Simulation summary

gaseous Hf(NHSi(NH2)3)(CH3O)(MeCp)(CH3)
functional: ωB97X-D3(BJ)
permanent dipole moment: 1.97 D

clean Ni(100) slab, etch step HBr(g) → Br (on 4 Ni) + H (on 4 Ni) (HBr breaking its H-Br bond), 0.96 nm² surface cell
functional: r²SCAN+rVV10
remark: not checked against measurements
product energy with respect to the separated reactants: -2.94 eV

Ru(0001) whose terrace holds 1.0 F atoms per nm², etch step *RuF4 + *F → RuF5(g) (the Ru is an adatom, and takes F from the terrace), 1.01 nm² surface cell
functional: r²SCAN+rVV10
remark: not checked against measurements; other bonds change too
surface reaction energy before product desorption: -0.02 eV

m-ZrO$_{2}$ (P21/c), unstrained
functional: r²SCAN+rVV10
remark: not checked against measurements
E − E_Pca2_1: -34.2 meV per formula unit

Si(100)-(2×1):H with one H per dimer atom, reaction Si-H* + Ru(dmpd)2 → Si-Ru(dmpd)* + Hdmpd (with further changes of bonds; Ru(dmpd)2 = bis(2,4-dimethylpentadienyl)ruthenium), 1.18 nm² supercell
functional: r²SCAN+rVV10
remark: not checked against measurements; other bonds change too
reaction energy from the separated reactants to the separated products: -0.08 eV
reaction energy for desorption of the gaseous product: 0.48 eV

W adatom on a free-standing 1T-HfS$_{2}$ monolayer with a nearest-neighbour S divacancy across the layer, one vacancy in the top and one in the bottom face, at its adsorption site
functional: r²SCAN+rVV10
remark: this method missed its lab check
perpendicular distance from the mid-plane of the sheet: 1.61 Å

LiF (space group Fm$\bar{3}$m, cubic), cleavage on the (100) plane, lithium and fluorine in the top layer of each fracture surface, split between planes spaced 1.99 Å apart
functional: r2SCAN
number of broken bonds per unit area: 25.1 per nm²
longitudinal modulus along the plane normal: 146 GPa

180° domain boundary on (10$\bar{1}$0) in wurtzite Al$_{0.667}$Zn$_{0.167}$Hf$_{0.167}$N, IDB* zigzag inversion boundary, a single random decoration of 216 lattice sites
functional: r²SCAN on r²SCAN+rVV10 geometries
remark: not checked against measurements
σ$_{DW}$: 184 mJ/m²
mean barrier for uniform one-step translation of the domain wall without kinks or nuclei: 328 mJ/m²